First-principles data

PBEsol run on Fe2Ni (P-3m1), (0001) surface, 7.2 Å film finished: average DOS within approximately ±0.2 eV of the Fermi level = 1.192 states/eV per atom, spin polarisation of the electronic states near the Fermi level = -81.48 %, maximum spin magnetic moment on a single atom = 2.947 μ_B
PBEsol run on FePdNi2 (I4/mmm) finished: average DOS within approximately ±0.2 eV of the Fermi level = 0.910 states/eV per atom, average Fermi velocity = 2.711 10⁵ m/s, spin polarisation of the electronic states near the Fermi level = -63.49 %, maximum spin magnetic moment on a single atom = 2.916 μ_B
PBE run on Mn3Sn (P63/mmc), (0001) surface, 8.6 Å film finished: average DOS within approximately ±0.2 eV of the Fermi level = 1.071 states/eV per atom, spin polarisation of the electronic states near the Fermi level = -10.69 %, maximum spin magnetic moment on a single atom = 2.955 μ_B
r2SCAN run on CrN3Sr3 (P6_3/m, hexagonal), (0001) facet, film thickness 7.9 Å (remark: doubtful) finished: average DOS within approximately ±0.2 eV of the Fermi level = 0.274 states/eV per atom
PBE run on wilkmanite (Ni3Se4), (110) facet, film thickness 3.5 Å (remark: doubtful) finished: average DOS within approximately ±0.2 eV of the Fermi level = 0.629 states/eV per atom
PBE run on NiPtSi2 (Pmn2_1, orthorhombic), (100) facet, film thickness 7.0 Å finished: average DOS within approximately ±0.2 eV of the Fermi level = 0.442 states/eV per atom
PBE run on Ru, thin film exposing the (0001) face, roughly 9 angstroms thick finished: average DOS within approximately ±0.2 eV of the Fermi level = 1.278 states/eV per atom
PBE run on NiSiV (F-43m, cubic), (110) facet, film thickness 5.8 Å (remark: doubtful) finished: average DOS within approximately ±0.2 eV of the Fermi level = 0.579 states/eV per atom, spin polarisation of the electronic states near the Fermi level = -5.12 %
PBE run on RhSi, thin film exposing the (010) face, ca. 9 Å thick, outermost rhodium exchanged for iridium finished: average DOS within approximately ±0.2 eV of the Fermi level = 0.293 states/eV per atom
PBEsol run on B2CoFe2Ni (Fmm2, orthorhombic), (110) facet, film thickness 3.6 Å finished: average DOS within approximately ±0.2 eV of the Fermi level = 0.846 states/eV per atom, spin polarisation of the electronic states near the Fermi level = -48.37 %, maximum spin magnetic moment on a single atom = 2.370 μ_B
PBEsol run on Co2NiSi6 (Immm, orthorhombic), (100) facet, film thickness 7.5 Å finished: average DOS within approximately ±0.2 eV of the Fermi level = 0.514 states/eV per atom
PBEsol run on TiW2 (Fmmm, orthorhombic) finished: average DOS within approximately ±0.2 eV of the Fermi level = 1.015 states/eV per atom, average Fermi velocity = 4.475 10⁵ m/s
LDA run on NbSSe (P-3m1, trigonal) finished: average DOS within approximately ±0.2 eV of the Fermi level = 0.889 states/eV per atom
PBEsol+D3(BJ) run on GaMgN (P4/nmm, tetragonal), (100) facet, film thickness 6.3 Å finished: average DOS within approximately ±0.2 eV of the Fermi level = 0.175 states/eV per atom
PBE run on hexagonal Ni3Sn (remark: doubtful) finished: average DOS within approximately ±0.2 eV of the Fermi level = 0.585 states/eV per atom
vdW-DF run on CaPd2As2 (I4/mmm) finished: average DOS within approximately ±0.2 eV of the Fermi level = 0.367 states/eV per atom